WSe2, sheet | rev-vdW-DF2 | electron affinity χ: 3.60 eV
tin(II) oxide (SnO), 2D sheet, +1% biaxial strain in its plane | LDA | electron affinity χ: 3.33 eV
NaSbSeTe, sheet, +2.4% uniaxial strain along a shortest lattice vector | rev-vdW-DF2 | electron affinity χ: 4.62 eV
cobaltous chloride (CoCl2), 2D sheet, +2% uniaxial strain along a shortest lattice vector | WC | electron affinity χ: 6.10 eV